Calculated properties

DFT-PBEsol run on Mg4Te3S [Pm-3m, cubic] (remark: doubtful: the cell and its end members may not have kept one structure) finished: ΔH_mix relative to MgTe (Fm-3m) and MgS (Fm-3m) = 96.90 meV atom⁻¹